Computed values

1. o-lithium borohydride, free holes: HSE06 + spin-orbit coupling Seebeck coefficient at 900 K (doping 1e+18 per cm³) 871 μV/K, Seebeck coefficient at 900 K (doping 1e+19 per cm³) 673 μV/K, Seebeck coefficient at 900 K (doping 1e+20 per cm³) 475 μV/K, Seebeck coefficient at 900 K (doping 1e+21 per cm³) 281 μV/K